monoclinic hafnium dioxide (space group P21/c, monoclinic), Si dopant on a Hf site next to a Ti dopant on a Hf site, charge +1, spin 1/2, about C1 symmetry, nucleus: Hf with 7 O at 2.01 to 2.35 Å, 2.35 Å from the atom with the most spin | DFT-HSE06 (remark: a lower, rearranged state exists) | net spin on the atom (in its Voronoi cell) -0.014 electrons | net s spin on the atom (in its PAW sphere) -0.001 electrons | net p spin on the atom (in its PAW sphere) -0.001 electrons | net d spin on the atom (in its PAW sphere) -0.013 electrons